Calculated properties

compound, case, method, remark, "E_B(Si 2p3/2) (adsorbate-free surface E_vac = 0, calibrated to one experimental line) [eV]", E_B(Si 2p3/2) − E_B(substrate Si 2p3/2) [eV], ΔBE_initial(Si 2p3/2) vs. substrate peak [eV], Si 2p3/2 final-state shift vs. the substrate line [eV]
clean Si(100)-p(2×2) with buckled dimers, "Si atom (in Cl5Si2; bonded to 3 Cl and Si) of reacted Si2Cl6 (split into Cl5Si2 (on Si) and Cl (on Si)), coverage 0.85 per nm²", r²SCAN ΔSCF on r²SCAN+rVV10 geometries, "its lab check passed, but had no case like this; other products may be lower", 107.88, 3.64, 2.54, 1.10